Calculated properties

Q: What does r2SCAN+rVV10 give for a Cl atom (bonded to W) of intact adsorbed WCl5 on bare RuAl (110) substrate (coverage 1.00 per nm²) (remark: at best metastable, as a reacted form is lower)?
A: The interatomic distance between bonded Cl and W atoms is 2.36 angstrom and the vertical distance above the highest heavy atom of the adsorbate-free surface is 4.6 angstrom.